Calculated properties

La2Pd2Ge (C2/c), (100) face by r²SCAN => E_vac − EF 2.51 eV
ZrCuGa2 (P4/mmm), (211) face by r²SCAN => E_vac − EF 3.80 eV
Ti2MoPb (Fm-3m), (210) face by r²SCAN => E_vac − EF 3.83 eV
NaCu3Sb2 (C2/m), (20-5) face by r²SCAN => E_vac − EF 3.82 eV
NaSn2Se3 (Immm), (105) face by r2SCAN+rVV10 => E_vac − EF 4.53 eV
BiPd2Te3 (P-3m1), (0001) face by r²SCAN => E_vac − EF 4.47 eV
NdCoSi2 (Cmcm), (131) face, treated as non-magnetic by r²SCAN => E_vac − EF 3.79 eV
MnAl3 (I4/mmm), (111) face by r²SCAN => E_vac − EF 4.24 eV